First-principles data

## EuMn2P2 (P-3m1), on the lattice of EuMn2As2
PBEsol results
avg. NN distance rNN: 2.423 angstrom
average distance from the P site to its 4 nearest neighbors: 2.334 angstrom

## CoNbSi (F4̄3m), same cell size and shape as VCoSi
r²SCAN results
avg. NN distance rNN: 2.330 angstrom
average distance from the Nb site to its 4 nearest neighbors: 2.330 angstrom

## Sn₃TiS₃Se₅ (P3m1), uniaxial [11̄00] strain of +1.6%, laterally clamped
rVV10 results
avg. NN distance rNN: 2.648 angstrom
shortest S–neighbor distance in the first coordination shell: 2.426 angstrom
longest S bond length in the first coordination shell: 2.671 angstrom

## IrAsS (P2₁3), same cell size and shape as IrSbS
r²SCAN results
avg. NN distance rNN: 2.442 angstrom
average distance from the As site to its 4 nearest neighbors: 2.496 angstrom

## RhSrKF₆ (P312), under biaxial strain of +1.5% in the (112̄0) plane, other dimensions fixed
r²SCAN results
avg. NN distance rNN: 2.115 angstrom
shortest K–neighbor distance in the first coordination shell: 2.529 angstrom
longest K bond length in the first coordination shell: 2.535 angstrom

## ordered Zn₂PbSe₂Te₀.₅S₀.₅ (Cm), same cell size and shape as Zn₄Hg₂Se₄TeS
r²SCAN results
avg. NN distance rNN: 2.503 angstrom
average distance from the Pb site to its 4 nearest neighbors: 2.886 angstrom

## ordered Ba₀.₅Sr₀.₅CuGa (P3̄m1), same cell size and shape as BaSrPd₂Ga₂
r²SCAN results
avg. NN distance rNN: 2.827 angstrom
average distance from the Cu site to its 3 nearest neighbors: 2.520 angstrom

## Sc3ZrN4 (Cmmm), on the lattice of Sc3TiN4
r²SCAN results
avg. NN distance rNN: 2.207 angstrom
average distance from the Zr site to its 6 nearest neighbors: 2.210 angstrom